Calculations on Au$_{2}$InAsSe$_{4}$ (space group I$\bar{4}$, tetragonal) with DFT-r2SCAN yield a theoretical band gap of 0.46 eV.